Computed values

HSE06//r2SCAN+rVV10 gives the (11-20) face of 4H-SiC, initially bare, after adsorbing 3.7 HF per square nanometre (cell area 1.07 nm²) (remark: r2SCAN+rVV10 missed its lab check on level shifts) a valence band maximum of the slab's upper half relative to vacuum of -6.59 eV and a conduction band edge of the slab's upper half on the absolute (vacuum) scale of -3.89 eV.

RPBE//rev-vdW-DF2 predicts that the reaction SiHF3* → SiF3* + H* on Pt(111) (remark: the path may rise further; it probably has a faster way to split; only an estimate, as no saddle converged) has an apparent activation barrier, referenced to the gas-phase reactant of 0.75 eV.

B3LYP-D4/C-PCM predicts that transition state 2 along the aqueous F⁻ pathway cleaving Si-N in SiF3-NHSi(NH2)3, a cluster representing silicon nitride (3 further explicit waters, etchant at 1 mol/L, associative path; at this point: Si-O forms) has a Si–N(leaving group) distance of 1.771 Å, an imaginary frequency magnitude of 98 cm⁻¹, a length of the forming Si–O bond of 2.589 Å and an angle between the incoming and leaving groups at the reaction center of 82 °.

PBEsol predicts that the band of the C-H stretch of CH bonded to two C and Ru (the higher in wavenumber of 2 such; 6 modes per cell) at the reacting site after the step Ru(EtCp)2 → C14H17Ru* + H* (Ru(EtCp)2 dissociates at a C-H bond of an ethyl's CH3) on bare Ir(111) (1.0 nm² cell) (remark: the product may have lower forms) has an average bond length for the stretching mode of 1.091 Å.

HSE06-D3(BJ)//r2SCAN+rVV10 predicts that the ligand transfer F* + AlH(CH3)2 → H* + AlF(CH3)2, which hands H to a top Si atom (originally bonded to 3 O and 1 F) on α-cristobalite SiO2(101) at a surface fluorine density of 4.9 nm⁻² (cell area 1.63 nm²) (remark: not checked against measurements) has an adsorption energy before reaction (negative if bound) of -0.55 eV, a net reaction energy including product desorption, relative to the separated reactants of -0.51 eV, a ΔE_rxn (separated reactants → adsorbed products, before desorption) of -1.04 eV and an E_des of the gaseous product of 0.53 eV.

optB88-vdW//rev-vdW-DF2 predicts that MoOCl4* → MoCl4* + O* on Mo(321) precovered with 7.2 Cl/nm² (A = 1.11 nm²) (remark: this method puts whole depositions too far uphill; an adsorbed state may be short-lived; it may split as it lands; the layer rearranges into a higher form than its reference, and a lower one may exist) has a ΔrE for separately adsorbed species of -1.33 eV.

LDA on r2SCAN+rVV10 geometries predicts that a vacuum-separated ZrO2 (100) slab containing 6 cation planes and constructed from the non-centrosymmetric orthorhombic structure (space group Pca2_1) (zinc substituted for zirconium in the second cation layer, 1 Zn and 1 oxygen vacancy per 51 Å² (1×2) cell, bare surfaces, polar axis along c) (remark: the same calculation in r2SCAN+rVV10 missed its lab check; the doped film is only metastable with the dopants in the middle; includes a rearrangement of a face with the dopants in the middle) has an E_seg (vs. film center, < 0 favorable) of -0.876 eV per Zn.

RPBE//rev-vdW-DF2 predicts that the decomposition of surface-bound Al(CH3)2F to surface-bound Al(CH3)F and CH3 on aluminum-terminated Ni2Al3(10-11) has a reaction barrier measured from the adsorbed reactant of 0.38 eV and an apparent activation barrier, referenced to the gas-phase reactant of -0.73 eV.

PBEsol at r2SCAN's lattice gives the Be–O complex (Be_{C}–O_{C}) in cubic C in Fd-3m, no. 227 (defect charge -1, Cs point symmetry) a mean O–C distance (defect O to 2 C neighbours) of 1.459 Å and a beryllium–oxygen bond distance in the defect center of 1.614 Å.

HSE06 (partly with r2SCAN force constants) + T-matrix and Boltzmann transport gives Ir at the In position (Ir_{In}) in rhombohedral ZnInGaO4 in R3m, no. 160 (ordered structure, neutral charge state, defect concentration 1×10²⁰ cm⁻³) (remark: the same calculation in r2SCAN missed its lab check; the real, disordered material conducts heat much less well) an average phonon-defect relaxation rate 1/τ at 0.5 THz, mass mismatch only of 0.0070 ns⁻¹, an average phonon-defect relaxation rate 1/τ at 1 THz, mass mismatch only of 0.13 ns⁻¹, an average phonon-defect relaxation rate 1/τ at 1.5 THz, mass mismatch only of 0.87 ns⁻¹, an average phonon-defect relaxation rate 1/τ at 2 THz, mass mismatch only of 6.4 ns⁻¹, an average phonon-defect relaxation rate 1/τ at 3 THz, mass mismatch only of 16 ns⁻¹ and an average phonon-defect relaxation rate 1/τ at 4 THz, mass mismatch only of 32 ns⁻¹.

RPBE//rev-vdW-DF2 predicts that atomic Cl adsorbed on Si-terminated tetragonal WSi2(112) precovered with 18.5 W per nm² (1.24 nm² cell) (remark: the same calculation in rev-vdW-DF2 missed its lab check on clean surfaces; the layer is metastable) has an E_ads (negative if bound) of -4.62 eV and a change in adsorption energy relative to the clean surface (positive = weaker binding) of -1.13 eV.

RPBE ΔSCF on r2SCAN+rVV10 geometries predicts that a C atom (bonded to 3 H and Pt; one of 3 alike) of intact adsorbed Pt(MeCp)Me3 on uncovered (0001) face of ruthenium (θ = 0.99 nm⁻²) (remark: its lab check passed, but had no case like this; partly dissociated, with a bond stretched by over 18%; at best metastable, as a reacted form is lower) has an EB(C 1s) (EF = 0, calibrated to one experimental line) of 283.31 eV.

PW6B95-D3(BJ)//ωB97X-D3(BJ) gives the gas-phase ligand exchange SiHBr3 + AlH3 → SiH2Br2 + AlH2Br (remark: not checked against measurements) a reaction enthalpy ΔHr (298 K) of -75.9 kJ mol⁻¹.

rev-vdW-DF2 on r2SCAN+rVV10 geometries gives one Re atom on substrate-free monolayer 1H-MoSe2 with an isolated O_Se point defect in the top Se sublayer (remark: not checked against measurements; a trap on the path costs more to leave; leaving the opening costs more) an out-of-plane diffusion barrier across the sheet from the top side, from the landing site of 0.21 eV and an activation energy for passing through the sheet from below, starting from the landing site of 1.65 eV.

harmonic transition-state theory on RPBE//rev-vdW-DF2 gives (CH3)2NNH2* → CH3N(CH2)NH2* + H* on Cp-precovered Rh(111) (1.9 Cp/nm²) (A = 1.57 nm²) (remark: any barrier to entering the layer is left out; may be too fast, as any rise to the separated fragments isn't counted) a base-10 logarithm of the reaction probability per incident gas molecule at 300 °C, if not blocked by the layer of -13.5.

HSE06 on r2SCAN geometries predicts that an O atom (bonded to 3 Ga; 3.43 Å from the defect) at an O vacancy (charge +2; the missing O was bonded to 3 Ga; nearest metals Ga at 1.8 Å, Ga at 2.4 Å, Ga at 2.6 Å, Ga at 2.9 Å and Ga at 3.3 Å) in Ga-Zn-O in the amorphous phase (Ga:Zn at. ratio 5:1) (remark: such values missed their lab check; a learned potential made the glass; includes a lasting rearrangement of the glass) has a C_Q (e²qQ/h) of ¹⁷O of 5.37 MHz.